Computed values

| compound | space group | case | functional | Bader charge of Ge (mean over 3 atoms 2.6 Å from the defect's centre) [e] | Bader charge of Ge (mean over 3 atoms 3.0 Å from the defect's centre) [e] | Bader charge of Ge (mean over 6 atoms 4.0 Å from the defect's centre) [e] | Bader charge of Ge (mean over 2 atoms 4.2 Å from the defect's centre) [e] | Bader charge of Ge (mean over 2 atoms 4.8 Å from the defect's centre) [e] | Bader charge of Ge (mean over 3 atoms 5.1 Å from the defect's centre) [e] |
|---|---|---|---|---|---|---|---|---|---|
| diamond-cubic germanium | Fd-3m | Si at a substitutional site adjacent to C at a substitutional site (Si_Ge–C_Ge), experimental lattice constants, q = 0 | DFT-r2SCAN | 0.32 | -0.08 | -0.01 | -0.01 | -0.01 | 0.01 |